DFT results

## tetragonal ZrIrPtZn [I-4m2], (100)-oriented surface, film thickness 8.2 Å
r2SCAN meta-GGA results
work function: 4.32 eV

## orthorhombic InAl2N3 [Imm2], (010)-oriented surface, film thickness 14.6 Å
optB86b-vdW results
remark: doubtful: it includes the strain energy of another functional's geometry
surface energy: 2.49 J/m2

## triclinic MgCdCoAs2O8 [P1]
DFT (PBEsol) results
net moment: 0.23 μB/atom

## RbKAlF5 [Pmmm], neutral K vacancy, 32-atom cell
DFT (PBEsol) results
net spin moment of the cell: 1 μB
largest spin moment on one atom: 0.062 μB

## hexagonal MnAl5 [P6_322]
DFT (PBEsol) results
lowest optical phonon at the zone centre (negative if imaginary): 138.0 cm⁻¹

## tetragonal MnAu4Ag [P4/mmm], (101)-oriented surface, film thickness 12.5 Å
BEEF-vdW results
remark: not the ground state
work function: 4.93 eV

## tetragonal GaAl4P2As3 [I-4m2], Vac_{As}⁰ (site 2 of 2), 50-atom host supercell
M06-SX results
calculated widest gap near the Fermi level: 0.856 eV
calculated gap between filled and empty levels: 0.507 eV
net spin moment of the cell: 1 μB
largest spin moment on one atom: 0.054 μB

## Nb5MoSn2 [P-4m2], neutral C interstitial, 32-atom cell
r2SCAN meta-GGA results
density of states within about 0.4 eV of the Fermi level: 0.773 states/eV per atom